First-principles data

amorphous SnO2, reaction Sn-O + CH3OH → Sn-OCH3 + H-O of one molecule with one Sn-O bond, at one 1.93 Å bond picked for a low transition state, with the attacked Sn bonded to 5 O, and the leaving O to 2 Sn at an angle of 141° to the bond, at the transition state / r2SCAN+rVV10 (remark: a learned potential made the glass; other bonds change too; the attacked bond doesn't fully break) / net atomic charge on the attacked Sn (Bader) 2.55 e / partial charge (Bader) on the leaving O -1.31 e / QTAIM charge of the molecule's O atom -1.18 e / Bader charge q(H) of the transferred atom 0.63 e